DFT results

formula	symmetry	system	method	remark	result
Ca-doped GaAs (F-43m, 6.25% of Ga sites substituted, 1.4×10²¹ cm⁻³)	-	periodic array of neutral dopants, at the undoped r2SCAN lattice	r2SCAN	-	average relative lattice constant change expected on relaxing the supercell 1.011 %; (Δa/a)/N<sub>dopant</sub> 7.36 Å^3
reaction Rh(CH2CHCHCH2)(Cp)* + O* → Rh(cyclo[CCHCHCHCH])(CH2CHCHCH2)* + OH* on Rh(111) precovered with 10.2 O per nm²	-	1.57 nm² cell	RPBE//rev-vdW-DF2	the barrier may be too high, as the path starts above the reactants' lowest state; the clean surface's cell may differ in width; it binds differently on the clean surface	coverage-induced shift of the transition-state energy from its clean-surface value, both relative to the gas phase 2.01 eV
Al(acac)I2 adsorbed on Al-terminated NiAl(100)	-	acac: acetylacetonate	RPBE//rev-vdW-DF2	the same calculation in rev-vdW-DF2 missed its lab check	E<sub>ad</sub> (negative = bound) -1.71 eV; energy of formation from Al(s), CH<sub>4</sub>(g), H<sub>2</sub>O(g), HI(g) and H<sub>2</sub>(g) 0.81 eV
monoclinic ZrO<sub>2</sub>	P2<sub>1</sub>/c	Cl<sub>O</sub>-Ta<sub>Zr</sub> pair, charge -1, spin 1/2, on the O site with 3 Zr at a mean 2.09 Å, about C1 symmetry, nucleus: Cl with 1 Ta at 2.39 Å, 2 Zr at 2.45 to 2.60 Å and 3 O at 2.62 to 2.73 Å, part of the defect, 2.39 Å from the atom with the most spin	PBEsol on HSE06 geometries	this charge is never the stable one; the isotropic part lacks core polarization; in a test radical the isotropic part was over 25% off the all-electron value	isotropic part of the ³⁵Cl hyperfine interaction 1.78 MHz; anisotropic ³⁵Cl hyperfine parameter b (A∥ = a + 2b) -0.68 MHz
reactant complex of the gas-phase reaction Ru(acac)2(CO) + SiH3NHSiH3 → RuH(N(SiH3)2)(acac)2(CO)	-	singlet; second reactant: a molecular model of an imide bridge; surface modeled: silicon nitride; acac: acetylacetonate	ωB97X-D3(BJ)	-	S<sub>rel</sub> (298 K, 1 bar, separated reactants as zero) -199.1 J/(mol K); total Hirshfeld charge of the reactant 1 fragment -0.09 e
bond-breaking step HCHO* → HCO* + hydrogen adatom on ruthenium (0001) with a preadsorbed CH<sub>2</sub>CHCH<sub>2</sub> density of 2.9 nm⁻²	-	1.02 nm² cell	r²SCAN+rVV10//rev-vdW-DF2	not checked against measurements; an adsorbed state may be short-lived	ΔE<sub>rxn</sub> (species adsorbed separately) -0.41 eV
amorphous In-Zn oxide (In:Zn = 1:5)	-	In atom (bonded to 5 O; 3.90 Å from the defect) at an O vacancy holding one H (charge +1; as H on metal; the missing O was bonded to 1 In and 3 Zn; nearest metals Zn at 2.0 Å, Zn at 2.2 Å, In at 2.6 Å, Zn at 2.7 Å and Zn at 3.2 Å)	r2SCAN	not checked against measurements; a learned potential made the glass; without the cell's charged background, about 0.2 eV higher per unit of positive charge; with the core hole its sign may differ	ΔE<sub>B</sub>(In 1s, initial state) with respect to the pristine-film In average 0.55 eV; In 1s binding energy shift without final-state effects, relative to the same atom in the absence of the defect 0.04 eV
β-Si<sub>3</sub>N<sub>4</sub>	-	Mg<sub>Si</sub>-Mg<sub>Si</sub> pair, in its lowest form at each charge	DD-r²SCAN	the pair may not be bound; not checked against measurements	E(2−/3−) - E<sub>VBM</sub> 2.62 eV; linear pressure coefficient of ε(-2/-3) − E<sub>VBM</sub> 29 meV/GPa; ∂(E<sub>CBM</sub> − ε(-2/-3))/∂P -15 meV/GPa